Computed values

ωB97M-V//ωB97X-D3(BJ) gives the gas-phase ion-pair formation e⁻ + Hhfac → CF3C(OH)CHCO⁺ + CF3⁻ + e⁻ (parent molecule: hexafluoroacetylacetone (enol)) (remark: not checked against measurements) a thermochemical threshold energy at 0 K of 8.78 eV.